Simulation summary

- hexagonal BiNi₂Br (No. 187), at 10 GPa: PBEsol density of states within about 0.2 eV of the Fermi level 0.386 states/eV per atom, mean Fermi velocity 5.163 10⁵ m/s
- orthorhombic TlNa (No. 65): rSCAN computed band gap 0.0 eV
- trigonal Al₂InSb₃ (No. 156), +1% uniaxial deformation along [0001]: SevenNet-l3i5 (machine-learned potential) volume 32 Å³/atom
- monoclinic Al₃GaZn₂O₈ (No. 8), -3% uniaxial deformation along [001]: vdW-DF-C09 (remark: doubtful) hole mass (harmonic mean over directions) 1.483 m_e
- spinel Co₂SiO₄, +2% uniaxial deformation along [001]: PBE computed band gap 0.0 eV
- tetragonal CrTiN₂ (No. 123), -2.4% isotropic strain within the (110) plane: PBEsol lattice constant a 2.920 Å, lattice constant c 4.034 Å, density 6.176 g/cm³, mean distance to the nearest neighbour 2.017 Å, shortest distance from N to its first shell of neighbours 2.017 Å, longest distance from N to its first shell of neighbours 2.100 Å
- orthorhombic Zr₃Pb₂CaO₉ (No. 38): PBEsol energy of formation -2.8 eV/atom
- AlNbO4 (Pnc2), -2.25% biaxial strain in the (100) plane, other dimensions held: HSE03 computed band gap 4.4 eV